Q: What does r²SCAN give for ZrGe2O6 (P-31m)?
A: The one-dimensional rms displacement of Zr atoms at 298 K is 0.057 angstrom, the one-dimensional rms displacement of Ge atoms at 298 K is 0.053 angstrom and the one-dimensional rms displacement of O atoms at 298 K is 0.065 angstrom.

Q: What does r²SCAN give for Sr2CuO2F2 (I4/mmm)?
A: The one-dimensional rms displacement of Sr atoms at 298 K is 0.078 angstrom, the one-dimensional rms displacement of Cu atoms at 298 K is 0.071 angstrom, the one-dimensional rms displacement of O atoms at 298 K is 0.087 angstrom and the one-dimensional rms displacement of F atoms at 298 K is 0.095 angstrom.

Q: What does r²SCAN give for Hf2AlN MAX phase (P63/mmc)?
A: The one-dimensional rms displacement of Hf atoms at 298 K is 0.053 angstrom, the one-dimensional rms displacement of Al atoms at 298 K is 0.088 angstrom and the one-dimensional rms displacement of N atoms at 298 K is 0.062 angstrom.

Task: estimate the r2SCAN+rVV10 result for Ca2Sb (I4/mmm).
Answer: one-dimensional rms displacement of Ca atoms at 298 K 0.110 angstrom and one-dimensional rms displacement of Sb atoms at 298 K 0.096 angstrom

Q: What does r2SCAN+rVV10 give for SrCa5Se6 (C2/m)?
A: The one-dimensional rms displacement of Sr atoms at 298 K is 0.091 angstrom, the one-dimensional rms displacement of Ca atoms at 298 K is 0.097 angstrom and the one-dimensional rms displacement of Se atoms at 298 K is 0.091 angstrom.

Q: What does r2SCAN+rVV10 give for CsSeCN (Pnma)?
A: The one-dimensional rms displacement of Cs atoms at 298 K is 0.180 angstrom, the one-dimensional rms displacement of C atoms at 298 K is 0.168 angstrom, the one-dimensional rms displacement of N atoms at 298 K is 0.199 angstrom and the one-dimensional rms displacement of Se atoms at 298 K is 0.190 angstrom.

Task: estimate the r²SCAN result for ThGeO4 (I41/a).
Answer: one-dimensional rms displacement of Th atoms at 298 K 0.061 angstrom, one-dimensional rms displacement of Ge atoms at 298 K 0.060 angstrom and one-dimensional rms displacement of O atoms at 298 K 0.081 angstrom

Task: estimate the r2SCAN+U result for La2Ni2O5 (P42/m).
Answer: one-dimensional rms displacement of La atoms at 298 K 0.067 angstrom, one-dimensional rms displacement of Ni atoms at 298 K 0.063 angstrom and one-dimensional rms displacement of O atoms at 298 K 0.075 angstrom

Q: What does r2SCAN+rVV10 give for Rb4La3CeSe8 (R-3m)?
A: The one-dimensional rms displacement of Rb atoms at 298 K is 0.133 angstrom, the one-dimensional rms displacement of La atoms at 298 K is 0.097 angstrom, the one-dimensional rms displacement of Ce atoms at 298 K is 0.096 angstrom and the one-dimensional rms displacement of Se atoms at 298 K is 0.105 angstrom.

Q: What does r2SCAN+rVV10 give for Cu2HgSnTe3S (Cm)?
A: The one-dimensional rms displacement of Cu atoms at 298 K is 0.143 angstrom, the one-dimensional rms displacement of Hg atoms at 298 K is 0.159 angstrom, the one-dimensional rms displacement of Sn atoms at 298 K is 0.114 angstrom, the one-dimensional rms displacement of Te atoms at 298 K is 0.117 angstrom and the one-dimensional rms displacement of S atoms at 298 K is 0.117 angstrom.

Q: What does r²SCAN give for ZnO (R3m)?
A: The one-dimensional rms displacement of Zn atoms at 298 K is 0.089 angstrom and the one-dimensional rms displacement of O atoms at 298 K is 0.086 angstrom.

Q: What does r2SCAN+rVV10 give for CaSb2Te4 (R-3m)?
A: The one-dimensional rms displacement of Ca atoms at 298 K is 0.108 angstrom, the one-dimensional rms displacement of Sb atoms at 298 K is 0.121 angstrom and the one-dimensional rms displacement of Te atoms at 298 K is 0.107 angstrom.

Q: What does r²SCAN give for YCuW2O8 (P2/c)?
A: The one-dimensional rms displacement of Y atoms at 298 K is 0.092 angstrom, the one-dimensional rms displacement of Cu atoms at 298 K is 0.127 angstrom, the one-dimensional rms displacement of W atoms at 298 K is 0.077 angstrom and the one-dimensional rms displacement of O atoms at 298 K is 0.100 angstrom.

Task: estimate the r²SCAN result for ZnAlF5·2H2O (Imma).
Answer: one-dimensional rms displacement of Zn atoms at 298 K 0.091 angstrom, one-dimensional rms displacement of Al atoms at 298 K 0.075 angstrom, one-dimensional rms displacement of O atoms at 298 K 0.160 angstrom, one-dimensional rms displacement of H atoms at 298 K 0.183 angstrom and one-dimensional rms displacement of F atoms at 298 K 0.108 angstrom

Task: estimate the r²SCAN result for ZrRu3C (Pm-3m).
Answer: one-dimensional rms displacement of Zr atoms at 298 K 0.060 angstrom, one-dimensional rms displacement of Ru atoms at 298 K 0.055 angstrom and one-dimensional rms displacement of C atoms at 298 K 0.062 angstrom

Q: What does r²SCAN give for Y3AlTiS7 (P63)?
A: The one-dimensional rms displacement of Y atoms at 298 K is 0.094 angstrom, the one-dimensional rms displacement of Al atoms at 298 K is 0.088 angstrom, the one-dimensional rms displacement of Ti atoms at 298 K is 0.082 angstrom and the one-dimensional rms displacement of S atoms at 298 K is 0.089 angstrom.

Task: estimate the r2SCAN+U result for delafossite CoPdO2 (R-3m).
Answer: one-dimensional rms displacement of Co atoms at 298 K 0.048 angstrom, one-dimensional rms displacement of Pd atoms at 298 K 0.060 angstrom and one-dimensional rms displacement of O atoms at 298 K 0.059 angstrom

Task: estimate the r²SCAN result for α-BBO (BaB2O4).
Answer: one-dimensional rms displacement of Ba atoms at 298 K 0.111 angstrom, one-dimensional rms displacement of B atoms at 298 K 0.113 angstrom and one-dimensional rms displacement of O atoms at 298 K 0.131 angstrom

Q: What does r²SCAN give for CuSnF6 (C2/c)?
A: The one-dimensional rms displacement of Cu atoms at 298 K is 0.097 angstrom, the one-dimensional rms displacement of Sn atoms at 298 K is 0.086 angstrom and the one-dimensional rms displacement of F atoms at 298 K is 0.120 angstrom.

Q: What does r²SCAN give for La2MgO2Se2 (P-4m2)?
A: The one-dimensional rms displacement of La atoms at 298 K is 0.077 angstrom, the one-dimensional rms displacement of Mg atoms at 298 K is 0.106 angstrom, the one-dimensional rms displacement of O atoms at 298 K is 0.086 angstrom and the one-dimensional rms displacement of Se atoms at 298 K is 0.101 angstrom.

Task: estimate the r²SCAN result for SrIn2SnO6 (R-3).
Answer: one-dimensional rms displacement of Sr atoms at 298 K 0.092 angstrom, one-dimensional rms displacement of In atoms at 298 K 0.070 angstrom, one-dimensional rms displacement of Sn atoms at 298 K 0.066 angstrom and one-dimensional rms displacement of O atoms at 298 K 0.079 angstrom

Q: What does r²SCAN give for CrON (C2/m)?
A: The one-dimensional rms displacement of Cr atoms at 298 K is 0.049 angstrom, the one-dimensional rms displacement of O atoms at 298 K is 0.062 angstrom and the one-dimensional rms displacement of N atoms at 298 K is 0.056 angstrom.

Task: estimate the r2SCAN+U result for MgTiW(PO4)3 (Cc).
Answer: one-dimensional rms displacement of Mg atoms at 298 K 0.097 angstrom, one-dimensional rms displacement of Ti atoms at 298 K 0.072 angstrom, one-dimensional rms displacement of W atoms at 298 K 0.063 angstrom, one-dimensional rms displacement of P atoms at 298 K 0.069 angstrom and one-dimensional rms displacement of O atoms at 298 K 0.099 angstrom

Task: estimate the r²SCAN result for LiRhO2 (Fd-3m).
Answer: one-dimensional rms displacement of Li atoms at 298 K 0.154 angstrom, one-dimensional rms displacement of Rh atoms at 298 K 0.060 angstrom and one-dimensional rms displacement of O atoms at 298 K 0.078 angstrom